Computed values

Compound	Space group	Functional	Remark	Result
InFeAc2O6	C2/m, #12	r2SCAN+U	-	energy above hull (E_hull) 31 meV/atom; mass density 8.73 g/cm^3; SOC-corrected formation energy -2.828 eV per atom
TiNaK2F6	Immm, #71	r2SCAN+U	-	energy above hull (E_hull) 0.0 meV/atom; mass density 2.99 g/cm^3
Sc2MnRh3	P-3m1	DFT-r2SCAN	-	slope of ln(magnetic moment) vs. ln(volume) 0.37; bulk modulus under hydrostatic loading 157 GPa
RhSF	P3m1, #156	r2SCAN+rVV10	-	me* (DOS) 2.6 m_e; electron effective density of states (Nc) at 300 K 1e+20 cm⁻³; splitting between the lowest and second-lowest conduction bands 1.04 eV; effective hole mass 1.2 m_e; effective hole mass for density of states calculations 1.3 m_e; hole effective density of states (Nv) at 300 K 3.6e+19 cm⁻³
RhNiRbBr6	P312, #149	r2SCAN+U+rVV10	-	absolute value of eQV_zz/h at the bromine nucleus 245 MHz; highest Br NQR frequency 139 MHz
Cs2AgH3	C2/c	r2SCAN + spin-orbit coupling	-	valence-band spin splitting Δv 0.00 meV; VB spin-splitting coefficient α 0.00 eV Å; spin splitting ΔCB 0.00 meV; spin-splitting coefficient α for conduction electrons 0.00 eV Å
LaZn5	P6/mmm	DFT-r2SCAN	-	Bader partial charge averaged over La sites 1.39 e; Bader partial charge averaged over Zn sites -0.28 e
BiSrF7	P2_1/m, #11	DFT-r2SCAN	-	single-crystal elastic constant C44 24.7 GPa; single-crystal elastic constant C55 37.4 GPa; single-crystal elastic constant C66 25.5 GPa; single-crystal elastic constant C15 -5.5 GPa; single-crystal elastic constant C25 -1.0 GPa; single-crystal elastic constant C35 9.0 GPa
Pd3LaSe4	Pm-3n, #223	DFT-r2SCAN	-	main component Vzz of the EFG tensor at La 0.00 ×10²¹ V/m²; main component Vzz of the EFG tensor at Se -27.3 ×10²¹ V/m²; asymmetry parameter of the electric field gradient at Se 0.00
GaIr2LaSi	I4mm, #107	DFT-r2SCAN	metallic, and in good metals electrons carry most of the heat	bulk-to-shear modulus ratio 1.62; longitudinal sound velocity 4.79 km/s; transverse elastic wave velocity vt 2.78 km/s; average sound velocity 3.09 km/s; Debye temp. 349 K; theoretical minimum κL 0.83 W/(m K)
Al4Ga3Sr	P4/mmm, #123	DFT-r2SCAN	-	average Bader volume per Sr atom 19.4 Å³; average Bader volume per Ga atom 28.6 Å³; average Bader volume per Al atom 14.1 Å³
Ga3PdNi2Sc3	P-62m, #189	DFT-r2SCAN	-	enthalpy of formation -0.73 eV per atom
Tm5Ge3C	P6_3/mcm, #193	DFT-r2SCAN	-	free-carrier plasma energy without interband screening 2.09 eV; smallest eigenvalue of the unscreened plasma frequency tensor 1.25 eV; ħω of the lowest plasmon 15.84 eV; solar absorptance αs (opaque) 53 %; light transmittance τv of a 10 nm layer 30 %; energy width ΔE of the hyperbolic window 0.00 eV
MgFe4P4O16	P-1, #2	r2SCAN+U	-	me* (DOS) 27 m_e; electron effective density of states (Nc) at 300 K 3.5e+21 cm⁻³; gap to the next-higher conduction band in the same spin channel 0.10 eV; effective hole mass 26 m_e; effective hole mass for density of states calculations 21 m_e; hole effective density of states (Nv) at 300 K 2.4e+21 cm⁻³
K3NaMo2O8	C2/c	DFT-r2SCAN	-	hole effective mass mh* at 3° from the (100) normal 7.4 m_e; hole effective mass along b 9.8 m_e
SnNpNaBr6	P-31c, #163	r2SCAN+U	-	shortest Np–Br distance 2.91 Å; shortest Na–Br distance 2.96 Å; shortest Sn–Br distance 3.00 Å